Calculated properties

r2SCAN+rVV10 run on amorphous SiO2 with 4.1 OH per nm², reaction [C2F3O2]* + MoO2Cl2 → Cl* + [C2F3O2]MoO2Cl at a full inhibitor layer of CF3COOH (bound by CF3COOH + OH* → C2O2F3* + H2O; 3.4 per nm²), 1.45 nm² cell (remark: not checked against measurements; one patch of a glass that a learned potential made; the slab has a lower form) finished: transition-state level, with the zero of energy at the separated reactants = 1.26 eV, ETS − EIS, with the adsorbed state as initial state (IS) = 1.79 eV, ΔE_rxn (separated reactants → adsorbed products) = -0.04 eV, energy of the separated products relative to the separated reactants = 0.67 eV